## (10$\bar{1}$0) surface of AlN with one OH bonded to each outermost aluminum atom and one H to each outermost nitrogen atom, etch step *Al + *NH + HF(g) + HF(g) → *Al-F + *NH-H + HF(g) (HF splitting its H-F bond over Al and NH, with a second HF as the proton's relay), 0.93 nm² surface cell
HSE06-D3(BJ)//r²SCAN+rVV10 results
remark: not checked against measurements; other bonds change too; the surface is metastable, as it has a lower form
reaction energy (from the separated reactants to the separated products): 0.05 eV
reaction energy (from the separated reactants to the adsorbed products, before desorption): -0.63 eV
desorption energy of the gaseous product: 0.68 eV